First-principles data

* Pd5PtSi3 [Amm2]: DFT (PBEsol) enthalpy of formation -0.76 eV/atom
* ordered Ta0.5Nb0.5Co2 [P-6m2], (0001) biaxial strain, ε = -2.4%: DFT (PBEsol) spin polarisation near the Fermi level -0.94 %
* Bi3La [Pm-3m]: DFT (r2SCAN) mean atomic volume 31.4 A^3/atom
* Mn3MoO8 [P2/m], biaxially strained by +2% in the (001) plane, cell otherwise fixed: DFT (PBE) net spin moment 0.29 Bohr magnetons per atom
* LaMg2Te3F [P-6m2]: PET-MAD-S 1.6 (machine-learned potential) frequency of the lowest Γ-point optical mode (negative values denote imaginary frequencies) 63.06 cm⁻¹
* ZrGeO4 (zirconium germanate) [Cmmm]: DFT (PBE) enthalpy of formation -2.43 eV/atom
* ferroelectric LiNbO3 [R3c]: DFT (PBE) (remark: doubtful) electron band mass 1.14 mₑ
* ordered Ga0.5Al0.5P [Cm], (001) biaxial strain, ε = +0.8%: DFT (PBEsol) (remark: without LO-TO splitting) highest Γ-point phonon frequency 432 cm⁻¹
* GeSSe [P3m1]: PBE+D3(BJ) mass per unit volume 4.899 g/cm³, average nearest-neighbour interatomic distance 2.480 Å, a 3.506 Å, length of lattice vector c 5.849 Å, average distance from the Ge site to its 6 nearest neighbors 2.493 Å; vs measured: GeSSe (β): density = 3.6 g/cm³ (phase obtained by shock compression)
* ordered InP0.2As0.8 [I-4], (001) biaxial strain, ε = -2%: DFT (PBEsol) mean atomic volume 27.1 A^3/atom
* Sn3PbBa2O9 [P4/mmm], [100]–[001] shear strain: +3.6%: DFT (PBE) energy relative to the unstrained structure 4.858 meV/atom, shearing stress (τ) 3.001 GPa
* Al2Sc2YN5 [Imm2]: r2SCAN+rVV10+SOC electron band mass 0.34 mₑ
* ordered Sn0.5Ge0.5O [Pmn21]: DFT (LDA) hole conductivity effective mass (directional harmonic mean) 0.617 mₑ
* ordered Cd0.5Hg0.5Te [R3m]: DFT (PBE) (remark: without LO-TO splitting) highest Γ-point phonon frequency 132 cm⁻¹
* Ta3Te5Se [Cm]: PET-OMat-S (machine-learned potential) mean atomic volume 25.6 A^3/atom
* ordered CdSe0.8Te0.2 [Imm2]: r2SCAN+D3(BJ) (remark: doubtful: it includes the strain energy of another functional's geometry) enthalpy of formation -0.68 eV/atom